Computed values

the reaction SiHN(C(CH3)(NCH(CH3)2))(CH(CH3)2)* → iPr-amd* + SiH* on Ni/Si-terminated NiSi(010) (axes b < a < c), iPr-amd: N,N'-diisopropylacetamidinate; rev-vdW-DF2; breaking N-Si bond distance at the TS: 2.56 angstrom; imaginary frequency of the transition state (magnitude, rigid slab): 84 1/cm; Bader charge on the adsorbate in the transition state (net): -0.42 e; zero-point vibrational energy correction to the forward reaction barrier: -0.01 eV
reaction SiCl3N(CH3)2* → N(CH3)2* + SiCl3* on Si-terminated PtSi(011) (axes b < a < c); rev-vdW-DF2; breaking N-Si bond distance at the TS: 1.98 angstrom; imaginary frequency of the transition state (magnitude, rigid slab): 80 1/cm; Bader charge on the adsorbate in the transition state (net): -0.34 e; zero-point vibrational energy correction to the forward reaction barrier: -0.02 eV